amorphous silver-germanium-tellurium-selenium (7 at.% Ag, 26 at.% Ge, 22 at.% Te and 45 at.% Se) / r2SCAN+rVV10 (remark: a learned potential made the glass) / gravimetric density: 5.029 g/cc / Young's modulus: 22.2 GPa / mean coordination number (MCN): 2.92 / mean bond length: 2.544 Å / formation energy E_f: -0.0842 eV per atom
a-Si₁₇.₂Al₁₄Y₇.₈O₄₈.₈N₁₂.₂ / r2SCAN+rVV10 (remark: a learned potential made the glass) / gravimetric density: 3.389 g/cc / Young's modulus: 121 GPa / mean coordination of the cations: 4.60 / mean bond length: 1.906 Å / formation energy E_f: -2.83 eV per atom
amorphous germanium-tellurium-selenium (25 at.% Ge, 39 at.% Te and 36 at.% Se) / r2SCAN+rVV10 (remark: a learned potential made the glass) / gravimetric density: 4.834 g/cc / Young's modulus: 17.7 GPa / mean coordination number (MCN): 2.53 / mean bond length: 2.526 Å / formation energy E_f: -0.0694 eV per atom
amorphous gallium-germanium-tellurium-selenium (25 at.% Ga, 40 at.% Ge, 5 at.% Te and 30 at.% Se) / r2SCAN+rVV10 (remark: a learned potential made the glass) / gravimetric density: 5.058 g/cc / Young's modulus: 55.3 GPa / mean coordination number (MCN): 3.53 / mean bond length: 2.491 Å / formation energy E_f: -0.192 eV per atom
amorphous Sb20Ge16As5Se59 / r2SCAN+rVV10 (remark: a learned potential made the glass) / gravimetric density: 4.678 g/cc / Young's modulus: 16.3 GPa / mean coordination number (MCN): 2.60 / mean bond length: 2.510 Å / formation energy E_f: -0.171 eV per atom
a-Si-Al-O (cation ratio Si:Al = 64:36) / r2SCAN+rVV10 (remark: a learned potential made the glass) / gravimetric density: 2.393 g/cc / Young's modulus: 79.6 GPa / mean coordination of the cations: 4.05 / mean bond length: 1.673 Å / formation energy E_f: -3.00 eV per atom
amorphous iron-cobalt-boron (39 at.% Fe, 37 at.% Co and 24 at.% B) / r2SCAN (remark: a learned potential made the glass) / gravimetric density: 7.719 g/cc / mean coordination number (MCN): 12.1 / mean bond length: 2.418 Å / formation energy E_f: -0.00512 eV per atom
a-Si-B-Zn-O (cation ratio Si:B:Zn = 63:25:12) / r2SCAN+rVV10 (remark: a learned potential made the glass) / gravimetric density: 2.400 g/cc / Young's modulus: 52.5 GPa / mean coordination of the cations: 3.70 / mean bond length: 1.604 Å / formation energy E_f: -2.74 eV per atom
a-Nb-Bi-O (cation ratio Nb:Bi = 71:29) / r2SCAN+rVV10 (remark: a learned potential made the glass) / gravimetric density: 5.541 g/cc / Young's modulus: 63.6 GPa / mean coordination of the cations: 5.69 / mean bond length: 2.079 Å / formation energy E_f: -2.52 eV per atom
amorphous molybdenum-iridium-boron (55 at.% Mo, 5 at.% Ir and 40 at.% B) / r2SCAN (remark: a learned potential made the glass) / gravimetric density: 9.305 g/cc / mean coordination number (MCN): 11.3 / mean bond length: 2.564 Å / formation energy E_f: -0.108 eV per atom
a-In₂Ge₅S₃ / r2SCAN+rVV10 (remark: a learned potential made the glass) / gravimetric density: 4.856 g/cc / Young's modulus: 58.3 GPa / mean coordination number (MCN): 3.58 / mean bond length: 2.530 Å / formation energy E_f: -0.150 eV per atom
amorphous germanium-antimony-sulfur (19 at.% Ge, 14 at.% Sb and 67 at.% S) / a learned potential / specific mass: 2.991 g/cc / number density (ρN): 34.43 atoms/nm³
a-La-Hf-Zr-O (cation ratio La:Hf:Zr = 36:35:29) / r2SCAN+rVV10 (remark: a learned potential made the glass) / gravimetric density: 7.061 g/cc / Young's modulus: 119 GPa / mean coordination of the cations: 6.56 / mean bond length: 2.265 Å / formation energy E_f: -3.75 eV per atom
amorphous Sn50Zn22Mg17Al11 oxide / r2SCAN+rVV10 (remark: a learned potential made the glass) / gravimetric density: 5.695 g/cc / Young's modulus: 129 GPa / mean coordination of the cations: 5.31 / mean bond length: 2.030 Å / formation energy E_f: -2.05 eV per atom
a-Si-B-Al-O (cation ratio Si:B:Al = 50:43:7) / r2SCAN+rVV10 (remark: a learned potential made the glass) / gravimetric density: 2.023 g/cc / Young's modulus: 43.0 GPa / mean coordination of the cations: 3.57 / mean bond length: 1.535 Å / formation energy E_f: -2.79 eV per atom
amorphous gallium-arsenic-antimony-sulfur (11.5 at.% Ga, 24 at.% As, 22 at.% Sb and 42.5 at.% S) / a learned potential / specific mass: 4.226 g/cc / number density (ρN): 38.32 atoms/nm³ / average CN: 2.826
a-Ga-Ge-W-O (cation ratio Ga:Ge:W = 52:28:20) / r2SCAN+rVV10 (remark: a learned potential made the glass) / gravimetric density: 4.879 g/cc / Young's modulus: 58.2 GPa / mean coordination of the cations: 4.47 / mean bond length: 1.838 Å / formation energy E_f: -1.95 eV per atom
a-Zr-La-Hf-O (cation ratio Zr:La:Hf = 50:27:23) / r2SCAN+rVV10 (remark: a learned potential made the glass) / gravimetric density: 6.627 g/cc / Young's modulus: 125 GPa / mean coordination of the cations: 6.70 / mean bond length: 2.241 Å / formation energy E_f: -3.73 eV per atom
amorphous germanium-arsenic-antimony-selenium (44 at.% Ge, 20 at.% As, 6 at.% Sb and 30 at.% Se) / r2SCAN+rVV10 (remark: a learned potential made the glass) / gravimetric density: 4.983 g/cc / Young's modulus: 39.6 GPa / mean coordination number (MCN): 3.15 / mean bond length: 2.494 Å / formation energy E_f: -0.0160 eV per atom
amorphous cobalt-iron-yttrium (58 at.% Co, 22 at.% Fe and 20 at.% Y) / r2SCAN (remark: a learned potential made the glass) / gravimetric density: 7.121 g/cc / mean coordination number (MCN): 12.1 / mean bond length: 2.734 Å / formation energy E_f: 0.0212 eV per atom
amorphous Zn68Sn20Hf12 oxide / r2SCAN+rVV10 (remark: a learned potential made the glass) / gravimetric density: 6.533 g/cc / Young's modulus: 110 GPa / mean coordination of the cations: 4.85 / mean bond length: 2.027 Å / formation energy E_f: -1.95 eV per atom
a-La-Ti-O (cation ratio La:Ti = 75:25) / r2SCAN+rVV10 (remark: a learned potential made the glass) / gravimetric density: 5.828 g/cc / Young's modulus: 87.9 GPa / mean coordination of the cations: 6.54 / mean bond length: 2.377 Å / formation energy E_f: -3.65 eV per atom
a-Hf-Lu-Al-O (cation ratio Hf:Lu:Al = 73:16:11) / r2SCAN+rVV10 (remark: a learned potential made the glass) / gravimetric density: 8.878 g/cc / Young's modulus: 145 GPa / mean coordination of the cations: 6.16 / mean bond length: 2.105 Å / formation energy E_f: -3.69 eV per atom
a-Zn-Ge-In-O (cation ratio Zn:Ge:In = 55:30:15) / r2SCAN+rVV10 (remark: a learned potential made the glass) / gravimetric density: 5.307 g/cc / Young's modulus: 83.3 GPa / mean coordination of the cations: 4.45 / mean bond length: 1.954 Å / formation energy E_f: -1.68 eV per atom